First-principles data

## orthorhombic Al2BaTe2Se2 [Cccm]
r²SCAN+rVV10 results
volume: 32 Å³/atom

## γ2-Mn5Al8 [R3m], (11-20) surface
r2SCAN meta-GGA results
surface energy σ: 1.4 J/m²

## orthorhombic HgAg2Ca6 [Immm], (110) face
r2SCAN meta-GGA results
surface energy σ: 0.6 J/m²

## tetragonal SnBrF [P4/nmm], (100) face, atoms: as cut
r²SCAN+rVV10 results
semilocal ionisation potential IP = E_vac − E_V: 6.10 eV
EA (semi-local DFT): 3.91 eV

## hexagonal ordered Sr0.5Ca0.5P [P-62m]
HSE06 hybrid DFT results
computed minimum direct energy gap: 1.82 eV
computed electronic band gap E_g with SOC included: 1.11 eV

## Bi4SiSe7 [P-3m1]
r²SCAN+D4 results
K_0: 36 GPa

## monoclinic Ta3Te4S2 [C2/m]
r²SCAN+D4 results
K_0: 30 GPa

## Pd16N [Im-3m]
r2SCAN meta-GGA results
crystal density: 11.50 g/cm3
E_coh: 4.06 eV atom⁻¹
electronic density of states at the Fermi level N(E_F): 1.234 per eV per atom

## hexagonal Ni6CaGe4 [P-6m2], (10-10) face, non-spin-polarized
r2SCAN meta-GGA results
surface energy σ: 1.5 J/m²

## half-Heusler SnInLi
r2SCAN meta-GGA results
shear modulus of elasticity: 28 GPa
elastic modulus: 68 GPa

## NaSn(HPO4)F [P21/c]
HSE06 hybrid DFT results
computed minimum direct energy gap: 4.89 eV

## rhombohedral Cu4BaAs2 [R-3m], (10-17) face
DFT (PBEsol) results
surface energy σ: 0.8 J/m²

## LaMg5Ga2 [Amm2], (010) surface
r²SCAN+rVV10 results
surface energy σ: 0.9 J/m²

## tetragonal SnLaO [P4/nmm], (201) face
r²SCAN+rVV10 results
work function: 3.1 eV

## AgCdInPo3 [Cm]
r2SCAN meta-GGA results
crystal density: 7.05 g/cm3
energy relative to the most stable decomposition products: 24 meV/atom
E_coh: 2.39 eV atom⁻¹
electronic density of states at the Fermi level N(E_F): 0.01 per eV per atom

## monoclinic Al3Ag7 [C2/m], (11-2) face
r2SCAN meta-GGA results
surface energy σ: 0.9 J/m²

## rhombohedral Bi3YO6 [R-3]
r2SCAN meta-GGA results
K_0: 54 GPa

## monoclinic In2CuAgTe2Se2 [C2]
HSE06 hybrid DFT results
computed minimum direct energy gap: 0.78 eV

## Sc3Sb [Cmcm]
r²SCAN+rVV10 results
formation energy per atom: -0.7 eV atom⁻¹

## rhombohedral ScSbS3 [R-3m]
r²SCAN+D4 results
energy barrier for interlayer sliding: 1.17 meV/Å^2
interlayer slip barrier (harder-to-shear interface if there are two): 1.28 meV/Å^2

## ZrSnO3 [R-3]
r²SCAN+rVV10 results
formation energy per atom: -2.7 eV atom⁻¹

## hexagonal Bi2RuZr6 [P-62m]
r2SCAN meta-GGA results
K_0: 113 GPa

## ilmenite-type TiZnO3
r²SCAN+U results
computed minimum direct energy gap: 3.59 eV
measured: band gap = 3.1 eV

## cubic ZnLiSb [F-43m]
r2SCAN meta-GGA results
net spin moment: 0.0 μB/atom